When the reaction Te-O + H2O → Te-OH + H-O of one molecule with one Te-O bond in a-TeO2 (in the transition-state structure for one 2.11 Å bond of the attacked TeO4 unit, selected for a low-energy TS, the leaving O bridging 2 Te at an angle of 125°) is calculated with r2SCAN+rVV10 (remark: a learned potential made the glass; other bonds change too), the net charge on the attacked Te by Bader partitioning is 2.32 e, the partial charge (Bader) on the leaving O is -1.24 e, the Bader charge q of the O from the incoming molecule is -1.26 e and the AIM charge on the hydrogen atom being transferred is 0.65 e.